First-principles data

According to DFT (PBE), CsGaSi₂S₆ in P1, no. 1 has a mean atomic volume of 25.6 Å³/atom.
At the r2SCAN meta-GGA level, Yb₂Ga in Pnma, no. 62 shows a mean atomic volume of 25.9 Å³/atom.
At the r2SCAN meta-GGA level, Ba2LaTaO6 in R-3 shows a mean atomic volume of 16.2 Å³/atom.
At the r2SCAN meta-GGA level, KReCl₆ in P4₂/m, no. 84 shows a mean atomic volume of 28.3 Å³/atom.
According to DFT (PBE), YFe₃Ir₂ in P6/mmm, no. 191 has a mean atomic volume of 15.9 Å³/atom.
At the r2SCAN meta-GGA level, Li₄Pt₃O₈ in R3̄m, no. 166 shows a mean atomic volume of 10.6 Å³/atom.
According to r²SCAN+D4, Mo₂TeBr₅ in C2/m, no. 12 has a mean atomic volume of 28.7 Å³/atom.
According to r2SCAN meta-GGA, SrCuScTe₂Se in Cmcm, no. 63 has a mean atomic volume of 26.0 Å³/atom.